Computed values

DFT-r2SCAN run on β-Ga2O3, oxygen-site nitrogen, on the O site with 3 Ga neighbours at a mean 1.87 Å, net spin 1 μB at charge 0 and 0 μB at charge -1, in a metastable form at charge -1 (remark: this method missed its lab check) finished: E(0/-) - E_VBM = 2.16 eV, E_CBM - E(0/-) = 0.86 eV [experiment: Ga2O3 (β, C2/m): defect level above the valence band = 0.165 eV (film, for N, acceptor)]
DFT-HSE06 run on w-AlN, nitrogen-site germanium, charge 0, spin 1/2, about C1 symmetry, nucleus: Ge with 4 Al at 2.24 to 2.28 Å, part of the defect and with the most spin (remark: the isotropic part lacks core polarization) finished: ⁷³Ge Fermi contact hyperfine interaction = 14.0 MHz, anisotropic ⁷³Ge hyperfine coupling constant b (A∥ = a + 2b) = -31.9 MHz
LAK on r2SCAN geometries run on amorphous InGaZnO4 of low density (4.75 g/cm³), O atom (bonded to 3 In and 1 Ga; 3.38 Å from the defect) at an O vacancy holding one H (charge +1; as H on metal; the missing O was bonded to 2 In and 1 Zn; nearest metals In at 1.7 Å, In at 2.4 Å, Ga at 3.1 Å, Zn at 3.3 Å and In at 3.6 Å) (remark: such values missed their lab check; a learned potential made the glass) finished: nuclear quadrupole coupling constant C_Q of ¹⁷O = 2.44 MHz
ωB97M-V//r2SCAN+rVV10 run on fluorinated (110)-oriented rutile SnO2 with a surface fluorine concentration of 9.3 atoms nm⁻², reaction Sn(hfac)3* + F* → Sn vacancy + SnF(hfac)3(g) at a top Sn atom (originally bonded to 5 O and 1 F), 1.29 nm² cell (remark: not checked against measurements; a state may be metastable; crowded by its periodic images; sensitive to the slab's thickness) finished: energy cost of releasing the etch product from the surface into the gas phase = 3.49 eV
DFT-HSE06 run on Si-I, divacancy, in its lowest form at each charge (remark: the spin is unsure) finished: defect level E(0/-1) − E_v, hydrostatic strain with ΔV/V₀ = -1.5% = 0.816 eV, defect level E(0/-1) − E_v, hydrostatic strain with ΔV/V₀ = +1.5% = 0.794 eV, ε(0/-1) − E_VBM at +2% (001) biaxial strain, lowest-energy orientation = 0.713 eV, defect level E(0/-1) − E_v in the most stable orientation, uniaxially stressed along [110] to -1% strain = 0.876 eV, defect level E(0/-1) − E_v in the most stable orientation, uniaxially stressed along [110] to +1% strain = 0.797 eV
B2GP-PLYP-D3(BJ)//ωB97X-D3(BJ) run on gas-phase dissociative electron attachment e⁻ + RhCp(PF3) → Rh(PF3)⁻ + Cp (remark: not checked against measurements; a ground state's spin is unsure) finished: E_th (thermochemical, 0 K) = 1.45 eV
DFT-r2SCAN run on cubic Ta in Im-3m, unsupported (111) film with a thickness of 1.15 nm, made, 12 atomic layers (remark: not checked against measurements; magnetic here, unlike the bulk, perhaps spuriously) finished: E − E_bulk per atom at 0 K = 0.573 eV/atom, effective surface energy γ_eff at 0 K (excess energy per nominal area) = 2.91 J/m²
TASK run on an O vacancy near the interface of GeO2 on Ge(001), 4.9 Å into the amorphous GeO2 from interface 2, at a site bonded to 2 Ge (remark: one site in one model; a metastable level in HSE06; the same calculation in HSE06 missed its lab check) finished: trap energy E_T − E_V for the 0/-1 transition, referenced to the Ge valence band = 0.73 eV, trap energy E_T − E_V for the -1/-2 transition, referenced to the Ge valence band = 0.38 eV